First-principles data

With Ziman's formula (on r2SCAN's electron-phonon coupling, with PBEsol's spin-orbit correction), we obtain for PdBi2 [I4/mmm] (spin-orbit: if heavy) a phonon-limited TCR at 300 K (r2SCAN, including any SOC correction) of 0.336 % per K.
Calculations on monoclinic Ag$_3$In$_8$Ga(11$\bar{1}$) [C2, no. 5] with r2SCAN yield a specific surface energy of 0.58 J/m².
With r2SCAN+rVV10, we obtain for monoclinic TlV$_3$O$_9$ [Cc, no. 9] an E$_{form}$ of -2.17 eV per atom.
With r2SCAN, we obtain for LiBiO2 [Iba2] a theoretical density of 6.87 g cm⁻³, an energy relative to the most stable decomposition products of 7 meV per atom and a crystal binding energy relative to isolated atoms of 3.98 eV per atom.
With r2SCAN+rVV10, we obtain for trigonal InAsSe$_3$ [P3m1, no. 156] a calculated direct band gap of 1.05 eV.
Calculations on hexagonal W$_2$ReC$_3$(10$\bar{1}$0) [P6$_3$/mmc, no. 194] with r2SCAN yield a specific surface energy of 3.43 J/m².
Calculations on cubic Cu$_9$Zn$_2$Si$_2$ [I$\bar{4}$3m, no. 217] with r2SCAN yield a V/N of 12.0 Å³ per atom.
With r2SCAN+rVV10, we obtain for Sb2Te3 [Pnma] (no spin) a calculated band gap of 0.58 eV. Measurements on Sb2Te3 (phase not stated) find a band gap of 0.3 eV (approximate value, p-type).
With r2SCAN, we obtain for tetragonal Sr$_3$FeWMoO$_9$ [P4mm, no. 99] (wavelength: 555, thickness: 200) a color coordinate a* of 20, a b* of 23, a C* (CIE L*C*h) of 30, a total solar absorptance of a smooth, flat surface of 63 %, a visible light transmittance of a film 200 nm thick of 4 % and a hyperbolic bandwidth of 0.38 eV.
With r2SCAN, we obtain for MoO2Cl2 [C2/m] a calculated Kane energy at the minimum direct band gap of 0.00 eV.
Calculations on the (301) surface of Ta4As3 [C2/m] with r2SCAN+rVV10 yield a specific surface energy of 1.06 J/m².
With r2SCAN+rVV10, we obtain for Cu2TiSe3 [Pmmn] (temperature: 300) a r2SCAN BTE lattice thermal conductivity along c at 300 K of 1.00 W m-1 K-1.